Computed values

Task: estimate the DFT (r2SCAN) result for an O atom (bonded to 1 In and 3 Zn; 3.07 Å from the defect) at an O vacancy holding one H (charge -1; as H on metal; the missing O was bonded to 2 In and 2 Zn; nearest metals Zn at 1.9 Å, In at 2.1 Å, Zn at 2.7 Å, In at 3.0 Å and Ga at 3.2 Å) in amorphous In-Ga-Zn-O (In:Ga:Zn = 1:1:2) (remark: such values missed their lab check; a learned potential made the glass; metals trap two of the electrons, and in HSE06 such forms are almost never as stable as charge +1).
Answer: ¹⁷O NMR quadrupolar coupling parameter C_Q 3.04 MHz and quadrupolar asymmetry parameter η_Q 0.19

Q: What does DFT (r2SCAN) give for an O atom (bonded to 4 Zn; 2.94 Å from the defect) at an O vacancy holding one H (charge +1; as H on metal; the missing O was bonded to 1 Ga and 2 Zn; nearest metals Zn at 1.7 Å, Zn at 1.8 Å, Ga at 2.9 Å, Zn at 3.0 Å and Zn at 3.5 Å) in amorphous Ga-Zn oxide (Ga:Zn = 1:5) (remark: such values missed their lab check; a learned potential made the glass)?
A: The ¹⁷O NMR quadrupolar coupling parameter C_Q is -1.65 MHz and the quadrupolar asymmetry parameter η_Q is 0.77.

Task: estimate the DFT (r2SCAN) result for an O atom (bonded to 3 In and 1 Ga; 3.15 Å from the defect) at an O vacancy with one H 2.8 Å away (charge -1; as H on metal; the missing O was bonded to 2 In and 2 Ga; the metals nearest to the vacant site are In at 1.8 Å, Ga at 1.9 Å, In at 2.2 Å, Ga at 2.5 Å and Ga at 3.6 Å) in amorphous In-Ga mixed oxide with a molar In-to-Ga ratio of 2:1 (remark: such values missed their lab check; a learned potential made the glass; metals trap two of the electrons, and in HSE06 such forms are almost never as stable as charge +1; includes a lasting rearrangement of the glass).
Answer: ¹⁷O NMR quadrupolar coupling parameter C_Q 1.95 MHz and quadrupolar asymmetry parameter η_Q 0.47

Q: What does LAK on r2SCAN geometries give for an O atom (bonded to 2 In and 1 Zn; 2.78 Å from the defect) at an O vacancy holding two H (charge 0; as one H on metal and a hydroxyl; the missing O was bonded to 2 In and 1 Ga; nearest metals Ga at 1.9 Å, In at 2.3 Å, In at 2.5 Å, Zn at 3.2 Å and Zn at 3.8 Å) in amorphous In-Ga-Zn-O (In:Ga:Zn = 5:1:6) (remark: such values missed their lab check; a learned potential made the glass; it may ionize in a larger cell)?
A: The ¹⁷O NMR quadrupolar coupling parameter C_Q is 5.89 MHz.

Task: estimate the LAK on r2SCAN geometries result for an O atom (bonded to 2 In and 2 Zn; 2.47 Å from the defect) at an O vacancy holding one H (charge -1; as H on metal; the missing O was bonded to 2 In and 2 Zn; nearest metals Zn at 1.9 Å, In at 2.1 Å, Zn at 2.4 Å, In at 2.5 Å and Zn at 2.9 Å) in amorphous In-Zn mixed oxide with a molar In-to-Zn ratio of 1:2 (remark: such values missed their lab check; a learned potential made the glass; it may ionize in a larger cell; metals trap two of the electrons, and in HSE06 such forms are almost never as stable as charge +1; includes a lasting rearrangement of the glass).
Answer: ¹⁷O NMR quadrupolar coupling parameter C_Q -1.27 MHz

Q: What does LAK on r2SCAN geometries give for an O atom (bonded to 2 In and 1 Zn; to 3 In and 1 Zn without the defect; 3.45 Å from the defect) at interstitial H (charge -1; as a hydroxyl; nearest metals In at 2.6 Å, Zn at 2.8 Å, In at 2.8 Å, In at 2.9 Å and In at 3.0 Å) in amorphous In-Ga-Zn oxide (In:Ga:Zn = 3:1:1) (remark: such values missed their lab check; a learned potential made the glass; it may ionize in a larger cell; metals trap two of the electrons, and in HSE06 such forms are almost never as stable as charge +1; includes a lasting rearrangement of the glass)?
A: The ¹⁷O NMR quadrupolar coupling parameter C_Q is 1.96 MHz.

Q: What does HSE06 on r2SCAN geometries give for an O atom (bonded to 3 In; 3.25 Å from the defect) at an O vacancy with one H 3.7 Å away (charge -1; as H on metal; the missing O was bonded to 3 In; the metals nearest to the vacant site are In at 1.9 Å, In at 2.0 Å, In at 2.4 Å, In at 2.7 Å and Zn at 4.0 Å) in amorphous In-Zn mixed oxide with a molar In-to-Zn ratio of 5:1 (remark: such values missed their lab check; a learned potential made the glass; the structure isn't a minimum in HSE06; it may ionize in a larger cell; metals trap two of the electrons, and in HSE06 such forms are almost never as stable as charge +1)?
A: The ¹⁷O NMR quadrupolar coupling parameter C_Q is 5.34 MHz.

Q: What does HSE06 on r2SCAN geometries give for an O atom (bonded to 3 Zn; 3.89 Å from the defect) at interstitial H (charge -1; as H on metal; nearest metals Zn at 1.6 Å, Zn at 1.7 Å, Zn at 2.9 Å, Zn at 3.1 Å and Ga at 3.2 Å) in amorphous Ga-Zn oxide (Ga:Zn = 1:2) (remark: such values missed their lab check; a learned potential made the glass; usually not the lowest form at this charge)?
A: The ¹⁷O NMR quadrupolar coupling parameter C_Q is 5.04 MHz.

Q: What does HSE06 on r2SCAN geometries give for an O atom (bonded to 4 Zn at 1.95 to 2.01 Å) in amorphous In-Zn mixed oxide with a molar In-to-Zn ratio of 1:5 (defect-free, melt-quenched sample 4) (remark: such values missed their lab check; a learned potential made the glass)?
A: The ¹⁷O NMR quadrupolar coupling parameter C_Q is -1.25 MHz.

Q: What does LAK on r2SCAN geometries give for an O atom (bonded to 3 Ga and 1 Zn; 3.15 Å from the defect) at an O vacancy (charge 0; the missing O was bonded to 1 In and 3 Ga; nearest metals Ga at 1.5 Å, Ga at 2.0 Å, Ga at 2.4 Å, In at 2.5 Å and Ga at 3.2 Å) in amorphous In-Ga-Zn-O (In:Ga:Zn = 1:4:1) (remark: such values missed their lab check; a learned potential made the glass)?
A: The ¹⁷O NMR quadrupolar coupling parameter C_Q is 2.36 MHz.

Task: estimate the HSE06 on r2SCAN geometries result for an O atom (bonded to 3 Ga; 3.51 Å from the defect) at interstitial H (charge +1; as a hydroxyl; nearest metals Ga at 2.4 Å, Zn at 2.5 Å, Zn at 2.6 Å, Ga at 2.8 Å and Ga at 3.1 Å) in amorphous Ga-Zn mixed oxide with a molar Ga-to-Zn ratio of 2:1 (remark: such values missed their lab check; a learned potential made the glass).
Answer: ¹⁷O NMR quadrupolar coupling parameter C_Q 5.68 MHz

Q: What does DFT (r2SCAN) give for an O atom (bonded to 4 Zn at 1.89 to 2.03 Å) in amorphous In-Zn mixed oxide with a molar In-to-Zn ratio of 1:3 (defect-free, melt-quenched sample 5) (remark: such values missed their lab check; a learned potential made the glass)?
A: The ¹⁷O NMR quadrupolar coupling parameter C_Q is 2.30 MHz and the quadrupolar asymmetry parameter η_Q is 0.42.

Task: estimate the DFT (r2SCAN) result for an O atom (bonded to 1 In, 1 Ga and 2 Zn; 2.79 Å from the defect) at interstitial H (charge -1; as a hydroxyl; nearest metals Zn at 2.3 Å, In at 2.6 Å, Ga at 2.8 Å, In at 2.9 Å and Zn at 3.0 Å) in amorphous In-Ga-Zn-O (In:Ga:Zn = 5:1:3) (remark: such values missed their lab check; a learned potential made the glass; it may ionize in a larger cell; metals trap two of the electrons, and in HSE06 such forms are almost never as stable as charge +1).
Answer: ¹⁷O NMR quadrupolar coupling parameter C_Q -2.57 MHz and quadrupolar asymmetry parameter η_Q 0.88

Q: What does HSE06 on r2SCAN geometries give for an O atom (bonded to 2 In and 2 Zn; 3.78 Å from the defect) at an O vacancy with one H 3.7 Å away (charge -1; as H on metal; the missing O was bonded to 1 In and 2 Zn; the metals nearest to the vacant site are In at 1.7 Å, Zn at 1.8 Å, Zn at 1.9 Å, Zn at 2.5 Å and Zn at 3.2 Å) in amorphous InGaZnO4 of low density (5.24 g/cm³) (remark: such values missed their lab check; a learned potential made the glass; metals trap two of the electrons, and in HSE06 such forms are almost never as stable as charge +1)?
A: The ¹⁷O NMR quadrupolar coupling parameter C_Q is 0.89 MHz.

Q: What does DFT (r2SCAN) give for an O atom (bonded to 2 Ga; 1.78 Å from the defect) at interstitial H (charge +1; as a hydroxyl; nearest metals Ga at 2.5 Å, Ga at 2.6 Å, In at 2.8 Å, Ga at 2.8 Å and In at 2.9 Å) in amorphous In-Ga mixed oxide with a molar In-to-Ga ratio of 1:5 (remark: such values missed their lab check; a learned potential made the glass)?
A: The ¹⁷O NMR quadrupolar coupling parameter C_Q is -4.59 MHz and the quadrupolar asymmetry parameter η_Q is 0.24.

Q: What does LAK on r2SCAN geometries give for an O atom (bonded to 1 In, 1 Ga and 1 Zn; to 2 In, 1 Ga and 1 Zn without the defect; 1.70 Å from the defect) at interstitial H (charge -1; as a hydroxyl; nearest metals Zn at 2.4 Å, Zn at 2.5 Å, Ga at 2.5 Å, In at 2.8 Å and Ga at 3.0 Å) in amorphous In-Ga-Zn oxide (In:Ga:Zn = 2:1:3) (remark: such values missed their lab check; a learned potential made the glass; metals trap two of the electrons, and in HSE06 such forms are almost never as stable as charge +1; includes a lasting rearrangement of the glass)?
A: The ¹⁷O NMR quadrupolar coupling parameter C_Q is 2.01 MHz.

Q: What does HSE06 on r2SCAN geometries give for an O atom (bonded to 2 Ga and 1 Zn; 2.68 Å from the defect) at an O vacancy holding one H (charge +1; as H on metal; the missing O was bonded to 2 Ga and 1 Zn; nearest metals Ga at 1.7 Å, Zn at 2.0 Å, Ga at 2.5 Å, Ga at 2.8 Å and Ga at 3.2 Å) in amorphous Ga-Zn mixed oxide with a molar Ga-to-Zn ratio of 5:1 (remark: such values missed their lab check; a learned potential made the glass)?
A: The ¹⁷O NMR quadrupolar coupling parameter C_Q is 5.86 MHz.

Q: What does DFT (r2SCAN) give for an O atom (bonded to 2 In and 1 Zn at 1.86 to 2.13 Å) in amorphous In-Ga-Zn oxide (In:Ga:Zn = 10:1:1) (defect-free, quenched sample 7) (remark: such values missed their lab check; a learned potential made the glass)?
A: The ¹⁷O NMR quadrupolar coupling parameter C_Q is 3.43 MHz and the quadrupolar asymmetry parameter η_Q is 0.59.

Task: estimate the HSE06 on r2SCAN geometries result for an O atom (bonded to 3 Ga at 1.85 Å) in a-Ga2O3 (defect-free, melt-quenched sample 6) (remark: such values missed their lab check; a learned potential made the glass).
Answer: ¹⁷O NMR quadrupolar coupling parameter C_Q 5.84 MHz

Q: What does DFT (r2SCAN) give for an O atom (bonded to 2 In and 1 Ga; 3.69 Å from the defect) at an O vacancy holding one H (charge +1; as H on metal; the missing O was bonded to 2 In and 1 Ga; nearest metals Ga at 1.7 Å, In at 2.1 Å, In at 2.3 Å, Ga at 3.4 Å and Ga at 3.5 Å) in amorphous In-Ga oxide (In:Ga = 1:2) (remark: such values missed their lab check; a learned potential made the glass)?
A: The ¹⁷O NMR quadrupolar coupling parameter C_Q is 5.51 MHz and the quadrupolar asymmetry parameter η_Q is 0.37.

Q: What does HSE06 on r2SCAN geometries give for an O atom (bonded to 2 In and 2 Zn at 2.01 to 2.19 Å) in amorphous In-Zn mixed oxide with a molar In-to-Zn ratio of 1:1 (defect-free, melt-quenched sample 7) (remark: such values missed their lab check; a learned potential made the glass)?
A: The ¹⁷O NMR quadrupolar coupling parameter C_Q is 1.84 MHz.

Task: estimate the DFT (r2SCAN) result for an O atom (bonded to 2 In and 1 Ga at 1.83 to 2.12 Å) in amorphous In-Ga mixed oxide with a molar In-to-Ga ratio of 1:1 (defect-free, melt-quenched sample 6) (remark: such values missed their lab check; a learned potential made the glass).
Answer: ¹⁷O NMR quadrupolar coupling parameter C_Q -2.17 MHz and quadrupolar asymmetry parameter η_Q 0.85

Task: estimate the HSE06 on r2SCAN geometries result for an O atom (bonded to 1 In, 1 Ga and 1 Zn at 1.84 to 2.20 Å) in amorphous In-Ga-Zn-O (In:Ga:Zn = 1:1:4) (defect-free, melt-quenched sample 6) (remark: such values missed their lab check; a learned potential made the glass).
Answer: ¹⁷O NMR quadrupolar coupling parameter C_Q 3.98 MHz

Q: What does DFT (r2SCAN) give for an O atom (bonded to 2 In and 2 Ga at 2.01 to 2.39 Å) in amorphous In-Ga-Zn-O (In:Ga:Zn = 2:3:1) (defect-free, melt-quenched sample 8) (remark: such values missed their lab check; a learned potential made the glass; the sign means little, as η is near 1)?
A: The ¹⁷O NMR quadrupolar coupling parameter C_Q is 2.15 MHz and the quadrupolar asymmetry parameter η_Q is 0.92.

Q: What does HSE06 on r2SCAN geometries give for an O atom (bonded to 2 In and 1 Ga; to 2 In, 1 Ga and 1 Zn without the defect; 2.61 Å from the defect) at an O vacancy with one H 3.6 Å away (charge -1; as H on metal; the missing O was bonded to 2 In, 1 Ga and 1 Zn; the metals nearest to the vacant site are Zn at 1.8 Å, In at 1.8 Å, Zn at 2.5 Å, In at 2.7 Å and In at 3.5 Å) in amorphous In-Ga-Zn oxide (In:Ga:Zn = 4:1:1) (remark: such values missed their lab check; a learned potential made the glass; it may ionize in a larger cell; metals trap two of the electrons, and in HSE06 such forms are almost never as stable as charge +1)?
A: The ¹⁷O NMR quadrupolar coupling parameter C_Q is 5.11 MHz.

Task: estimate the LAK on r2SCAN geometries result for an O atom (of a hydroxyl; neighbours Ga at 1.89 Å (which has 4 O), In at 2.22 Å (6 O); H at 0.970 Å; 0.97 Å from the defect) at an O vacancy holding two H (charge +2; as one H on metal and a hydroxyl; the missing O was bonded to 1 In, 1 Ga and 1 Zn; nearest metals Zn at 1.9 Å, Ga at 1.9 Å, In at 2.3 Å, Ga at 3.3 Å and In at 3.7 Å) in amorphous In-Ga-Zn-O (In:Ga:Zn = 3:2:1) (remark: such values missed their lab check; a learned potential made the glass; the sign means little, as η is near 1).
Answer: ¹⁷O NMR quadrupolar coupling parameter C_Q 6.55 MHz and quadrupolar asymmetry parameter η_Q 0.91

Task: estimate the DFT (r2SCAN) result for an O atom (bonded to 2 In and 2 Zn; 2.55 Å from the defect) at interstitial H (charge -1; as a hydroxyl; nearest metals Ga at 2.4 Å, Zn at 2.5 Å, In at 2.6 Å, Zn at 2.8 Å and Zn at 2.8 Å) in amorphous In-Ga-Zn oxide (In:Ga:Zn = 1:3:2) (remark: such values missed their lab check; a learned potential made the glass; metals trap two of the electrons, and in HSE06 such forms are almost never as stable as charge +1).
Answer: ¹⁷O NMR quadrupolar coupling parameter C_Q -1.55 MHz and quadrupolar asymmetry parameter η_Q 0.82

Task: estimate the HSE06 on r2SCAN geometries result for an O atom (bonded to 3 In and 1 Zn; 3.48 Å from the defect) at an O vacancy holding one H (charge +1; as H on metal; the missing O was bonded to 3 In; nearest metals In at 2.0 Å, In at 2.3 Å, In at 3.4 Å, In at 3.6 Å and In at 3.8 Å) in amorphous In-Zn mixed oxide with a molar In-to-Zn ratio of 2:1 (remark: such values missed their lab check; a learned potential made the glass).
Answer: ¹⁷O NMR quadrupolar coupling parameter C_Q 2.35 MHz

Task: estimate the HSE06 on r2SCAN geometries result for an O atom (bonded to 2 In and 1 Ga; 3.99 Å from the defect) at interstitial H (charge -1; as a hydroxyl; nearest metals In at 2.5 Å, Ga at 2.7 Å, In at 2.8 Å, In at 2.8 Å and In at 3.1 Å) in amorphous In-Ga mixed oxide with a molar In-to-Ga ratio of 3:1 (remark: such values missed their lab check; a learned potential made the glass; metals trap two of the electrons, and in HSE06 such forms are almost never as stable as charge +1).
Answer: ¹⁷O NMR quadrupolar coupling parameter C_Q 4.63 MHz

Q: What does LAK on r2SCAN geometries give for an O atom (bonded to 3 In and 1 Zn; to 3 In without the defect; 3.24 Å from the defect) at an O vacancy (charge 0; the missing O was bonded to 1 In and 2 Ga; nearest metals Ga at 1.6 Å, Ga at 1.6 Å, In at 2.9 Å, Ga at 3.1 Å and Zn at 3.1 Å) in amorphous In-Ga-Zn oxide (In:Ga:Zn = 1:2:1) (remark: such values missed their lab check; a learned potential made the glass; the sign means little, as η is near 1)?
A: The ¹⁷O NMR quadrupolar coupling parameter C_Q is -2.91 MHz.

Task: estimate the LAK on r2SCAN geometries result for an O atom (bonded to 2 Ga and 1 Zn; 2.68 Å from the defect) at interstitial H (charge -1; as H on metal; nearest metals Ga at 1.6 Å, Zn at 2.1 Å, Ga at 2.9 Å, Zn at 3.0 Å and Zn at 3.3 Å) in amorphous Ga-Zn mixed oxide with a molar Ga-to-Zn ratio of 1:1 (remark: such values missed their lab check; a learned potential made the glass; usually not the lowest form at this charge).
Answer: ¹⁷O NMR quadrupolar coupling parameter C_Q 5.98 MHz